First-principles data

Q: What does r2SCAN meta-GGA give for Au3AgY2 in P4mm?
A: The formation energy from the elements is -0.8 eV/atom.

Task: estimate the r2SCAN meta-GGA result for Na3Y3PaS8 in R-3m.
Answer: formation energy from the elements -2.1 eV/atom

Task: estimate the r2SCAN meta-GGA result for Ag3Pd2Sr4 in C2/m.
Answer: formation energy from the elements -0.3 eV/atom

Task: estimate the r2SCAN meta-GGA result for Y4GeAs2S in P2/m.
Answer: formation energy from the elements -1.8 eV/atom

Task: estimate the r2SCAN meta-GGA result for TaCr in P63/mmc.
Answer: formation energy from the elements 0.1 eV/atom

Task: estimate the r2SCAN+rVV10 result for Ba6Te5Se in C2/m.
Answer: formation energy from the elements -2.2 eV/atom

Task: estimate the r2SCAN+rVV10 result for SnCa2Na4P4 in Cc.
Answer: formation energy from the elements -0.8 eV/atom

Task: estimate the r2SCAN meta-GGA result for Al5CoGd in P4/mmm.
Answer: formation energy from the elements -0.4 eV/atom

Task: estimate the r2SCAN+U result for Li2PuCl6 in P42/mnm.
Answer: formation energy from the elements -2.0 eV/atom

Q: What does r2SCAN+U give for Ni2TlCs3F9 in P-3m1?
A: The formation energy from the elements is -2.5 eV/atom.

Task: estimate the r2SCAN meta-GGA result for Cr2PrNaO8 in I-4m2.
Answer: formation energy from the elements -2.4 eV/atom

Task: estimate the r2SCAN+rVV10 result for PH2F3 in Cmc21.
Answer: formation energy from the elements -1.7 eV/atom

Task: estimate the r2SCAN meta-GGA result for Mg6Sc5Y in Immm.
Answer: formation energy from the elements 0.0 eV/atom

Task: estimate the r2SCAN+U+rVV10 result for TlCoMnCl6 in P1.
Answer: formation energy from the elements -1.1 eV/atom

Q: What does r2SCAN meta-GGA give for CuAc2LaS5 in Cmc21?
A: The formation energy from the elements is -2.1 eV/atom.

Task: estimate the r2SCAN meta-GGA result for Hf4CuSi3 in Pmm2.
Answer: formation energy from the elements -0.7 eV/atom

Task: estimate the r2SCAN+rVV10 result for LiCa2NpSe4 in P2/m.
Answer: formation energy from the elements -2.0 eV/atom

Task: estimate the r2SCAN meta-GGA result for Li6Te2S in I4/mmm.
Answer: formation energy from the elements -1.3 eV/atom

Task: estimate the r2SCAN meta-GGA result for Ga9Ir4Sc11 in Cmmm.
Answer: formation energy from the elements -0.8 eV/atom

Task: estimate the r2SCAN meta-GGA result for CaPd7Te2 in I4/mmm.
Answer: formation energy from the elements -0.4 eV/atom

Task: estimate the r2SCAN meta-GGA result for Y2MoO10Se2 in P-1.
Answer: formation energy from the elements -2.3 eV/atom

Q: What does r2SCAN+U give for CrP4O12 in P21?
A: The formation energy from the elements is -2.3 eV/atom.

Q: What does r2SCAN meta-GGA give for SrPd3As2 in C2/m?
A: The formation energy from the elements is -0.8 eV/atom.

Task: estimate the r2SCAN+rVV10 result for Rb2CdZnCl6 in R-3.
Answer: formation energy from the elements -1.8 eV/atom